Calculated properties

Q: What does PET-OMat-S (machine-learned potential) give for hexagonal ZrNiSi (No. 189)?
A: The compression modulus is 151 GPa.

Task: estimate the r2SCAN result for hexagonal ordered Si0.5Ge0.5 (No. 186).
Answer: compression modulus 84 GPa

Task: estimate the PBEsol result for tetragonal ytterbium orthoniobate (No. 141).
Answer: compression modulus 147 GPa

Task: estimate the PET-OMat-S (machine-learned potential) result for BeHgZn2S3Se (Cm).
Answer: compression modulus 62 GPa

Q: What does MACE-MPA-0 (machine-learned potential) give for monoclinic Mg2SiGeO6 (No. 12)?
A: The compression modulus is 183 GPa.

Q: What does MACE-MPA-0 (machine-learned potential) give for cubic Co3BSn (No. 221)?
A: The compression modulus is 182 GPa.

Q: What does r²SCAN+rVV10 give for trigonal ZnNi2Br6 (No. 162)?
A: The compression modulus is 27 GPa.

Q: What does MACE-MPA-0 (machine-learned potential) give for monoclinic Pt7Al3 (No. 12)?
A: The compression modulus is 211 GPa.

Task: estimate the HSE06 result for tetragonal Sc5Ag4Sn (No. 123).
Answer: compression modulus 82 GPa

Task: estimate the PBEsol result for Sr4Al5Sn (Amm2).
Answer: compression modulus 34 GPa

Task: estimate the PBEsol result for tetragonal Y2Cu2O5 (No. 84).
Answer: compression modulus 160 GPa

Q: What does PBEsol give for tetragonal Hf6ZrTiN2 (No. 123)?
A: The compression modulus is 158 GPa.

Task: estimate the SevenNet-0 (machine-learned potential) result for orthorhombic Cr2WCo5 (No. 65).
Answer: compression modulus 209 GPa

Task: estimate the HSE06 result for tetragonal Co4ZnAl3 (No. 123).
Answer: compression modulus 194 GPa

Task: estimate the WC result for tetragonal CdZrN2 (No. 141).
Answer: compression modulus 189 GPa

Q: What does PET-OMAD-S (machine-learned potential) give for tetragonal Pd6TlSb (No. 123)?
A: The compression modulus is 162 GPa.

Task: estimate the GFN1-xTB (tight binding) result for hexagonal W3Se4 (No. 176) (remark: doubtful: it relaxed to a cell whose proportions differ from the given one's by over 8%).
Answer: compression modulus 65 GPa

Q: What does PBEsol give for Pd3NiAu2 (P4/mmm)?
A: The compression modulus is 195 GPa.

Task: estimate the PBEsol result for tetragonal Zr4NbC4 (No. 87).
Answer: compression modulus 204 GPa

Task: estimate the PET-OMat-S (machine-learned potential) result for monoclinic CrCoFe6Pt2Ni6 (No. 8).
Answer: compression modulus 169 GPa

Q: What does PET-OMAD-S+D3(BJ) (machine-learned potential) give for monoclinic CaAs4 (No. 14)?
A: The compression modulus is 43 GPa.

Q: What does SevenNet-l3i5+D3(BJ) (machine-learned potential) give for Rb5RhSO2 (P4/mmm)?
A: The compression modulus is 25 GPa.

Q: What does r2SCAN give for tetragonal ordered Mg0.5Cd0.5Te (No. 123)?
A: The compression modulus is 52 GPa.

Task: estimate the PBEsol result for tetragonal V2CrIr9 (No. 123).
Answer: compression modulus 351 GPa